Calculated properties

At the PBE0-D3(BJ)//ωB97X-D3(BJ) level, the gas-phase dissociative ionization e⁻ + VCl3(SMe) → VCl3 + SMe⁺ (rearranged) + 2 e⁻ (remark: not checked against measurements) shows a 0 K thermochemical threshold energy of 10.24 eV.
According to LDA on r2SCAN+rVV10 geometries, a free-standing (112) film of 8 cation layers cut from tetragonal (P42/nmc) ZrO2 (indexed on a 3.6 × 3.6 × 5.2 Å cell, with 1 × (O replaced by 2 F) on each face per 37 Å² cell) (remark: not checked against measurements; the bare film is only metastable; it may have no barrier to the lower form; only metastable) has a ΔE per O → 2 F exchange vs. the bare slab (HF in, H$_{2}$O out, negative if favorable) of -3.120 eV.
According to G0W0@ωB97X-D3(BJ)//ωB97X-D3(BJ), gaseous BH2(OEt) (name: ethoxyborane) (remark: not checked against measurements) has an E$_{B}$ of occupied level 10 (numbered from the HOMO, degenerate levels grouped) of 21.2 eV, an E$_{B}$ of occupied level 11 (numbered from the HOMO, degenerate levels grouped) of 24.7 eV and an E$_{B}$ of occupied level 12 (numbered from the HOMO, degenerate levels grouped) of 32.0 eV.
At the HSE06//r2SCAN+rVV10 level, the reaction HI(g) → I(surface) + 1/2 H2(g) on initially bare Ge(100), with buckled dimers (p(2×2)), after adsorbing 3.1 I per nm² (1.28 nm² cell) (remark: r2SCAN+rVV10 missed its lab check on metals) shows a ΔE$_{r}$ averaged over coverage from 0 to this value of -1.38 eV.
According to RPBE//rev-vdW-DF2, the reaction Mo((CH3)3CN)2Cl2* → Mo((CH3)3CN)Cl2* + (CH3)3CN* on Mo(110) precovered with 24.0 B per nm² (1.75 nm² cell) (remark: the barrier may be far too high, as the path may not begin at the reactant's lowest pose; the search may have missed a lower arrangement of the layer; the clean surface was searched harder than the layer) has a transition-state destabilization relative to the clean surface, both energies referenced to the gas (positive = less stable) of 2.65 eV.
At the PBEsol on HSE06 geometries level, an N dangling bond (backed by two Si) (charge 0; spin moment 1 μB; 3.3 Å into the amorphous Si3N4 from the interface at the Ga face (0001) of GaN; nearest its centre are N at 0.0 Å, Si at 1.7 Å and Si at 1.7 Å) in a stack of Si$_{3}$N$_{4}$/GaN system (polar GaN orientations) (remark: atoms' shifts narrowly missed their lab check; one small model of the interface) shows an initial-state N 1s XPS shift produced by the defect at a single atomic site 0.0 Å from its center of 0.31 eV, an initial-state ΔBE(Si 2p) due to the defect (single atom, lower ΔBE of 2 site types 1.7 Å from defect center) of -0.18 eV, an initial-state Si 2p BE shift due to the defect for the atom with the higher of 2 distinct values 1.7 Å from its center of -0.10 eV, an initial-state N 1s XPS shift produced by the defect at a single atomic site 2.5 Å from its center of 0.15 eV, an initial-state ΔBE(N 1s) due to the defect (single atom, lower ΔBE of 2 site types 2.6 Å from defect center) of -0.01 eV and an initial-state N 1s BE shift due to the defect for the atom with the higher of 2 distinct values 2.6 Å from its center of 0.13 eV.
At the harmonic transition-state theory on RPBE//rev-vdW-DF2 level, the reaction Si2H6* → SiH3SiH2* + H* on Si-terminated PtSi(011) (axes b < a < c) precovered with 4.4 PF3 per nm² (supercell area of 1.58 nm²) (remark: the layer rearranges into a lower form than its reference; the layer has a lower arrangement that the search missed; the barrier may be too high, as the path starts above the reactants' lowest state; counts from the reactant's rearranged layer; the top may be too high, as its layer is in a higher form than the reactant's; the search may have missed a lower arrangement of the layer; the reactant is unbound in this method, so this means little) shows a log10 of the forward rate constant in s⁻¹ at 200 °C of -11.6, a log10 of the forward rate constant in s⁻¹ at 300 °C of -7.6 and a log10 of the forward rate constant in s⁻¹ at 400 °C of -4.8.
At the HISS level, phosphorus substituting for oxygen in beta-gallium(III) oxide (O sublattice position coordinated by 3 Ga atoms, mean separation 1.87 Å, total spin magnetization 1 μB (charge state +2), 0 μB (charge state +1), metastable state of the +2 defect) (remark: one charge is never the lowest (negative U); the host also self-traps holes; such values missed their lab check) shows an E$_{em}$ for hole capture at q = +1 (vertical, if radiative) of 0.41 eV and a vertical optical ionization energy, hole to the valence band, initial charge state +2 of 2.90 eV.
At the HSE level, one added water molecule (whole or as two hydroxyls) in amorphous In-Ga-Zn oxide (In:Ga:Zn = 2:1:2) (Fermi level at the conduction band minimum, against water vapour) (remark: a learned potential made the glass; not checked against measurements, and a related check on crystals missed; without dispersion) shows a σ(E$_{f}$) over sites next to voids, two-hydroxyl form, q = 0 of 0.32 eV.
According to transition-state theory on PBE0-D3(BJ), the gas-phase reaction Ga(Me-amd)3 + H2O → Ga(OH)(Me-amd)2 + HMe-amd (Me-amd: N,N'-dimethylacetamidinato) (remark: not checked against measurements; the saddle lies below the separated products; the reactants first form a complex; the barrier from the reactants' complex may be much higher) has a log10 of the rate per molecule in s⁻¹ at a co-reactant partial pressure of 100 Pa and 200 °C of 6.4, a log10 of the rate per molecule in s⁻¹ at a co-reactant partial pressure of 100 Pa and 300 °C of 5.4 and a log10 of the rate per molecule in s⁻¹ at a co-reactant partial pressure of 100 Pa and 400 °C of 4.8.
According to r²SCAN, chlorine incorporated in place of oxygen in an amorphous oxide of In, Ga and Zn in the atomic ratio 1:2:1 (remark: a learned potential made the glass; not checked against measurements; the sites that gave a value needn't be typical) has a standard deviation over sites of the Fermi level, counted upwards from the conduction band minimum, at which the ion takes two electrons and parts into a neutral O vacancy and a distant ion (charge +1) of 0.38 eV.
At the level of a mean-field microkinetic model on optB88-vdW//rev-vdW-DF2 (worse than guessing on published processes), thermal ALD of NiAl on Al-terminated NiAl(100) from Ni(tmeda)Cl2, then Al(N(CH3)2)3, then H2 (doses: 10 Pa for 2 s then 100 Pa for 10 s then 100 Pa for 10 s, with 5 s purges, tmeda: tetramethylethylenediamine) (remark: this model missed its lab check; growth from the precursor alone may be false; the precursor already loosens a ligand as it lands; the model has no sink for the precursor's carbon, so any that stays limits growth; saturation is unsure, as dense layers rebuild the surface; self-limited growth, off the film's composition, with solid C favoured) shows a net Al deposition per ALD cycle at 100 °C of 0.00 atoms/nm² and a net Ni deposition per ALD cycle at 100 °C of 0.96 atoms/nm².